First-principles data

Q: What does PBEsol give for a Si-for-Ga substitution in GaInSe3 (space group R32) (1 in 6)?
A: The D(E) averaged from about 0.4 eV below to about 0.4 eV above EF is 0.203 states/eV per atom.

Q: What does r²SCAN give for a neutral Y vacancy in YNi2Ge2 (space group I4/mmm) (25-atom cell)?
A: The D(E) averaged from about 0.4 eV below to about 0.4 eV above EF is 0.665 states/eV per atom.

Task: estimate the revPBE+D3(BJ) result for a neutral Ag vacancy in Ag3Zn (space group Pm-3m) (32-atom cell).
Answer: D(E) averaged from about 0.4 eV below to about 0.4 eV above EF 0.268 states/eV per atom

Q: What does LDA give for ordered In0.5Al0.5N(11-20) (space group R3m) (6.6 Å film) (remark: doubtful: it includes the strain energy of another functional's geometry)?
A: The γ_surf is 1.80 J m⁻².

Task: estimate the HSE06@PBE result for NaRbClI(110) (space group P4mm) (12.9 Å film).
Answer: calculated smallest valence-to-conduction band gap at the same k-point 4.871 eV

Task: estimate the r²SCAN result for S substituting for C in Hf2TiCN2 (space group P3m1) (1 in 4).
Answer: D(E) averaged from about 0.4 eV below to about 0.4 eV above EF 0.296 states/eV per atom

Task: estimate the LDA result for a freestanding sheet of ScSbSeTe2 (space group R3m) (3 layers).
Answer: cleavage energy Ecl 0.36 J m⁻²

Task: estimate the MS2 result for SnC2Si2 (space group Cm).
Answer: calculated band-gap energy 0.00 eV